Compound & Symmetry & System & experiment & Method & High-frequency relative permittivity \\
\hline
rutile TiO2 & P42/mnm & on the r2SCAN structure & electronic permittivity = 7.37 (rutile, weighted mean over directions) & r²SCAN with independent particles and G0W0's gap & 6.12 \\